crystal; symmetry; theory; ΔEf [eV per atom]
GeIrO4; Cmmm; DFT (r2SCAN); -1.3